Q: What does DFT (r2SCAN) give for tetragonal CuPd7S8 (P-4, tetragonal)?
A: The average volume per atom is 17.3 A^3/atom.

Q: What does DFT (r2SCAN) give for orthorhombic ordered BeSe0.25S0.75 (Pmn2_1, orthorhombic)?
A: The compression modulus is 92 GPa.